{"compound": "BaSbAs", "space_group": "P3m1", "method": "optB88-vdW", "computed band-gap energy [eV]": 0.00}
{"compound": "InAl5As3Sb3", "space_group": "P3m1", "system": "-0.5% biaxial strain in the (11-20) plane", "method": "PET-OMAD-S (machine-learned potential)", "mean atomic volume [A^3/atom]": 26.7}
{"compound": "KFeO6Cl", "space_group": "P312", "method": "LDA+U", "net spin moment [μ_B/atom]": 0.22}
{"compound": "gray arsenic", "system": "-2% uniaxial strain along [11-20]", "method": "HSE06+D3(BJ)", "remark": "without LO-TO splitting", "top zone-centre optical mode [cm^-1]": 268, "observed": "unstrained As (A7, R-3m): highest zone-centre phonon = 257 cm⁻¹ (A1g mode, approximate, Raman spectroscopy)"}
{"compound": "TaNb3Se2", "space_group": "P4mm", "system": "+3% biaxial strain in the (001) plane", "method": "vdW-DF-cx", "average DOS within approximately ±0.2 eV of the Fermi level [states/eV per atom]": 0.539, "strain energy [meV atom⁻¹]": 35.17, "average in-plane normal stress (+ tensile, − compressive) [GPa]": 9.715}
{"compound": "Mg2SnS3O", "space_group": "Cm", "method": "r2SCAN+D3(BJ)", "remark": "without LO-TO splitting", "top zone-centre optical mode [cm^-1]": 581}
{"compound": "HgInPTe", "space_group": "R3m", "system": "-1.5% biaxial strain in the (10-10) plane", "method": "r2SCAN", "average DOS within approximately ±0.2 eV of the Fermi level [states/eV per atom]": 0.019, "strain energy [meV atom⁻¹]": 3.995, "average in-plane normal stress (+ tensile, − compressive) [GPa]": -1.433}
{"compound": "Nb6IrPt", "space_group": "Pm-3", "method": "LDA", "mean atomic volume [A^3/atom]": 16.5}